Fe5Ni4 (I4/mmm); DFT (r2SCAN); volume 11.3 Å³ per atom
marcasite-type RuN2, dilute Mn solute; DFT (PBEsol); heat of solution of Mn at saturation 0.06 eV
eta-Ti4Zn2N, (311) face; DFT (r2SCAN); surface energy 2.11 J/m²
HfNiBi (Pmma); DFT (r2SCAN); formation energy -0.40 eV per atom
hexagonal FeInO3 (P6_3/mmc); r2SCAN+rVV10; largest atomic moment 3.67 μB; magnetisation 0.00 T; lead of parallel spins over the best other order -279 meV per magnetic atom
TbSe2 (P2_1/c); DFT (r2SCAN); bulk modulus 76 GPa
Ta2Se (P4/nmm); DFT (r2SCAN); density 12.50 g/cm³; energy above competing phases 6 meV/atom; cohesive energy 6.67 eV/atom; states at Fermi level 0.68 per eV per atom
KSrBi2 (P4/mmm), (103) face; DFT (r2SCAN) (remark: perhaps lowered by a distortion); surface energy 0.31 J/m²
MAX-phase Nb2GaC, (10-10) face; DFT (PBEsol); work function 4.14 eV
Ba3WO6 (Fm-3m); DFT (r2SCAN); density 6.62 g/cm³; energy above competing phases 106 meV/atom; cohesive energy 5.93 eV/atom
Na2Mo2O7 (P-1); DFT (r2SCAN); shear modulus 23 GPa; Young's modulus 59 GPa
Cd3TeO6 (R-3), (11-20) face; DFT (r2SCAN) (remark: on (11−20), next to Cd and O); barrier to splitting gaseous H2 in r2SCAN 0.283 eV; barrier to splitting adsorbed H2 in r2SCAN 0.42 eV; transition-state energy for splitting H2 in r2SCAN 0.28 eV; energy of H2's fragments side by side in r2SCAN -0.80 eV